GGA-PBEsol gives tetragonal Hf3Fe2Ni (P4/mmm) (ε_[100] = +2%, uniaxial) a frequency of the lowest Γ-point optical mode (negative values denote imaginary frequencies) of 60.71 1/cm.